1. CdSb2O6 [P-31m]: AFQMC on cohesion (against r2SCAN) correction by AFQMC to the cohesive energy -0.02 eV per atom
2. ZrH3 [Pm-3n]: DFT (PBEsol) formation energy -0.5 eV per atom
3. Li9Rh7B4 [Cmmm]: DFT (r2SCAN) formation energy -0.3 eV per atom
4. cubic BiPdGd [F-43m]: r2SCAN+rVV10 density 10.46 g/cm³, energy above competing phases -128 meV/atom, cohesive energy 4.78 eV/atom
5. orthorhombic ZnSiO3 (zinc metasilicate) [Cmme], compare: mixture: LDA against the same mixture energy in LDA above the mixture of its competing phases 49 meV per atom
6. cubic Mn3CdO4 [Pm-3m], start: r²SCAN: DFT (r2SCAN) band gap of the r2SCAN run from which G0W0 starts 0.93 eV
7. tetragonal PdHf2 [I4/mmm]: DFT (r2SCAN) formation energy -0.5 eV per atom
8. BaNdV2O6 [Fm-3m]: DFT (PBE) (remark: 4f moments left out) net magnetic moment 0.0 μB per atom